DFT results

[PET-OMat-S (machine-learned potential)] tetragonal Al2NiRu2 [I4mm]: elastic modulus C44 = 122.0 GPa, ν (Hill average) = 0.306, polycrystalline longitudinal elastic wave velocity v_l = 6.192 km/s, polycrystalline transverse sound velocity = 3.271 km/s, θ_D from the mean sound velocity = 462.0 K
[r2SCAN] tetragonal CuUBa2O6 [I4/m] (remark: doubtful: the cell is unstable against strain in DFT): elastic modulus C44 = 3.39 GPa, ν (Hill average) = 0.416
[PET-MAD-S 1.6 (machine-learned potential)] rhombohedral Ga3Al2P4Bi [R3m]: elastic modulus C44 = 35.42 GPa, ν (Hill average) = 0.267, polycrystalline longitudinal elastic wave velocity v_l = 5.182 km/s, polycrystalline transverse sound velocity = 2.924 km/s, θ_D from the mean sound velocity = 343.9 K
[PBEsol] tetragonal Cd2ZnRh4Fe [P4/mmm] (remark: not the ground state): elastic modulus C44 = 87.98 GPa, ν (Hill average) = 0.365, polycrystalline longitudinal elastic wave velocity v_l = 4.885 km/s, polycrystalline transverse sound velocity = 2.251 km/s, θ_D from the mean sound velocity = 309.5 K
[PBEsol] cubic Pt3Ni [Pm-3m], constrained to the NiCd3 lattice: elastic modulus C44 = 30.23 GPa, maximum local spin moment = 0.915 Bohr magnetons, ν (Hill average) = 0.303, polycrystalline longitudinal elastic wave velocity v_l = 2.640 km/s, polycrystalline transverse sound velocity = 1.404 km/s, θ_D from the mean sound velocity = 181.1 K
[PBEsol] LuMn6Se8 [Fm-3m] (remark: not the ground state): elastic modulus C44 = 7.58 GPa, maximum local spin moment = 3.918 Bohr magnetons, ν (Hill average) = 0.400, polycrystalline longitudinal elastic wave velocity v_l = 3.449 km/s, polycrystalline transverse sound velocity = 1.411 km/s, θ_D from the mean sound velocity = 156.6 K
[MACE-MPA-0 (machine-learned potential)] trigonal MoRu2VN4 [P3m1]: elastic modulus C44 = 65.02 GPa, ν (Hill average) = 0.335, polycrystalline longitudinal elastic wave velocity v_l = 6.962 km/s, polycrystalline transverse sound velocity = 3.470 km/s, θ_D from the mean sound velocity = 548.6 K
[PET-OMat-S (machine-learned potential)] rhombohedral Sn4Si3 [R3m]: elastic modulus C44 = 23.85 GPa, ν (Hill average) = 0.260, Vickers hardness (empirical model) = 4.105 GPa, polycrystalline longitudinal elastic wave velocity v_l = 4.287 km/s, polycrystalline transverse sound velocity = 2.442 km/s, θ_D from the mean sound velocity = 262.8 K
[PET-MAD-S 1.6 (machine-learned potential)] rhombohedral Nb3TiC3 [R3m]: elastic modulus C44 = 18.11 GPa, ν (Hill average) = 0.375
[PET-OMat-S (machine-learned potential)] YRuIn5 [P4/mmm]: elastic modulus C44 = 35.31 GPa, ν (Hill average) = 0.301, polycrystalline longitudinal elastic wave velocity v_l = 3.869 km/s, polycrystalline transverse sound velocity = 2.066 km/s, θ_D from the mean sound velocity = 239.9 K
[PET-OMat-S (machine-learned potential)] Nb2V2Si4As3P [I4mm]: elastic modulus C44 = 93.24 GPa, ν (Hill average) = 0.223, polycrystalline longitudinal elastic wave velocity v_l = 7.034 km/s, polycrystalline transverse sound velocity = 4.202 km/s, θ_D from the mean sound velocity = 558.9 K
[EAM (force field)] tetragonal Pt2CoMo [P4/mmm]: elastic modulus C44 = 95.39 GPa, ν (Hill average) = 0.373, polycrystalline longitudinal elastic wave velocity v_l = 4.420 km/s, polycrystalline transverse sound velocity = 1.987 km/s, θ_D from the mean sound velocity = 275.5 K
[PET-OMat-S (machine-learned potential)] MgLaCu2Sb2 [P-3m1]: elastic modulus C44 = 35.08 GPa, ν (Hill average) = 0.322, polycrystalline longitudinal elastic wave velocity v_l = 3.932 km/s, polycrystalline transverse sound velocity = 2.014 km/s, θ_D from the mean sound velocity = 241.1 K
[vdW-DF-C09] tetragonal In3AgSb2Te2 [P-4m2]: elastic modulus C44 = 22.45 GPa, ν (Hill average) = 0.335, polycrystalline longitudinal elastic wave velocity v_l = 3.383 km/s, polycrystalline transverse sound velocity = 1.687 km/s, θ_D from the mean sound velocity = 172.8 K
[SevenNet-0 (machine-learned potential)] rhombohedral CaBaAsBr [R-3m]: elastic modulus C44 = 16.28 GPa, ν (Hill average) = 0.308, polycrystalline longitudinal elastic wave velocity v_l = 3.307 km/s, polycrystalline transverse sound velocity = 1.742 km/s, θ_D from the mean sound velocity = 176.1 K
[PET-OMAD-S (machine-learned potential)] hexagonal NaGeSb [P63mc]: elastic modulus C44 = 12.03 GPa, ν (Hill average) = 0.257, polycrystalline longitudinal elastic wave velocity v_l = 3.365 km/s, polycrystalline transverse sound velocity = 1.925 km/s, θ_D from the mean sound velocity = 211.5 K
[MACE-MPA-0 (machine-learned potential)] tetragonal Al2GaMn [I4/mmm]: elastic modulus C44 = 59.76 GPa, ν (Hill average) = 0.217, polycrystalline longitudinal elastic wave velocity v_l = 5.834 km/s, polycrystalline transverse sound velocity = 3.508 km/s, θ_D from the mean sound velocity = 477.8 K
[MACE-MPA-0 (machine-learned potential)] VTa2TiN4 [P3m1]: elastic modulus C44 = 105.9 GPa, ν (Hill average) = 0.307, polycrystalline longitudinal elastic wave velocity v_l = 7.066 km/s, polycrystalline transverse sound velocity = 3.732 km/s, θ_D from the mean sound velocity = 574.4 K
[PET-MAD-S 1.6 (machine-learned potential)] HfZrB2 [P4/mmm]: elastic modulus C44 = 81.06 GPa, ν (Hill average) = 0.250, polycrystalline longitudinal elastic wave velocity v_l = 5.821 km/s, polycrystalline transverse sound velocity = 3.359 km/s, θ_D from the mean sound velocity = 456.1 K
[MACE-MPA-0 (machine-learned potential)] tetragonal Ru4WV5 [P4/mmm]: elastic modulus C44 = 94.20 GPa, ν (Hill average) = 0.355, polycrystalline longitudinal elastic wave velocity v_l = 5.813 km/s, polycrystalline transverse sound velocity = 2.753 km/s, θ_D from the mean sound velocity = 383.8 K
[GFN1-xTB (tight binding)] tetragonal MnNb8 [I4/mmm]: elastic modulus C44 = 53.53 GPa, ν (Hill average) = 0.323, polycrystalline longitudinal elastic wave velocity v_l = 4.312 km/s, polycrystalline transverse sound velocity = 2.204 km/s, θ_D from the mean sound velocity = 280.3 K
[MACE-MPA-0 (machine-learned potential)] Pd2CuIn [P4/mmm]: elastic modulus C44 = 75.01 GPa, ν (Hill average) = 0.324, polycrystalline longitudinal elastic wave velocity v_l = 4.377 km/s, polycrystalline transverse sound velocity = 2.234 km/s, θ_D from the mean sound velocity = 297.2 K
[MACE-MPA-0 (machine-learned potential)] rhombohedral CuBiO2 [R-3m]: elastic modulus C44 = 12.56 GPa, ν (Hill average) = 0.389, polycrystalline longitudinal elastic wave velocity v_l = 3.901 km/s, polycrystalline transverse sound velocity = 1.662 km/s, θ_D from the mean sound velocity = 215.9 K
[PET-OMAD-S+D3(BJ) (machine-learned potential)] rhombohedral LaH2Br [R-3m]: elastic modulus C44 = 13.04 GPa, ν (Hill average) = 0.296
[MACE-MPA-0 (machine-learned potential)] tetragonal AlFe2Si [P4/mmm]: elastic modulus C44 = 149.2 GPa, ν (Hill average) = 0.260, polycrystalline longitudinal elastic wave velocity v_l = 7.901 km/s, polycrystalline transverse sound velocity = 4.502 km/s, θ_D from the mean sound velocity = 672.9 K
[MACE-MPA-0 (machine-learned potential)] trigonal Hf2NbSiC4 [P3m1]: elastic modulus C44 = 35.70 GPa, ν (Hill average) = 0.373, polycrystalline longitudinal elastic wave velocity v_l = 5.018 km/s, polycrystalline transverse sound velocity = 2.256 km/s, θ_D from the mean sound velocity = 311.6 K
[PET-OMat-S (machine-learned potential)] tetragonal Co4WTi5 [P4/mmm]: elastic modulus C44 = 60.83 GPa, ν (Hill average) = 0.348, polycrystalline longitudinal elastic wave velocity v_l = 5.391 km/s, polycrystalline transverse sound velocity = 2.606 km/s, θ_D from the mean sound velocity = 363.4 K
[PET-OMAD-S (machine-learned potential)] NbPt5Pd2 [I4/mmm]: elastic modulus C44 = 98.99 GPa, ν (Hill average) = 0.345, polycrystalline longitudinal elastic wave velocity v_l = 4.417 km/s, polycrystalline transverse sound velocity = 2.147 km/s, θ_D from the mean sound velocity = 290.7 K
[SevenNet-l3i5 (machine-learned potential)] Ba3Tb2O5Cl2 [I4/mmm]: elastic modulus C44 = 19.90 GPa, ν (Hill average) = 0.297, polycrystalline longitudinal elastic wave velocity v_l = 4.184 km/s, polycrystalline transverse sound velocity = 2.249 km/s, θ_D from the mean sound velocity = 270.4 K
[PET-OMat-S (machine-learned potential)] hexagonal Ni6HfGe6 [P6/mmm]: elastic modulus C44 = 54.94 GPa, ν (Hill average) = 0.324, polycrystalline longitudinal elastic wave velocity v_l = 4.939 km/s, polycrystalline transverse sound velocity = 2.521 km/s, θ_D from the mean sound velocity = 352.7 K
[CHGNet 0.3.0 (machine-learned potential)] rhombohedral TaFe2MgO6 [R3] (remark: not the ground state): elastic modulus C44 = 37.92 GPa, ν (Hill average) = 0.345, polycrystalline longitudinal elastic wave velocity v_l = 5.416 km/s, polycrystalline transverse sound velocity = 2.635 km/s, θ_D from the mean sound velocity = 394.0 K
[LDA] trigonal Al3Fe2 [P-3m1] (remark: not the ground state; doubtful): elastic modulus C44 = 65.62 GPa, spin-orbit-induced magnetic anisotropy energy (positive for an easy axis) = 0.112 meV atom⁻¹, magnetocrystalline anisotropy energy per unit volume (positive values favor an easy axis) = 1.338 MJ/m³, orbital moment m_orb of the most strongly magnetic element = 0.055 Bohr magnetons, ν (Hill average) = 0.228, polycrystalline longitudinal elastic wave velocity v_l = 5.905 km/s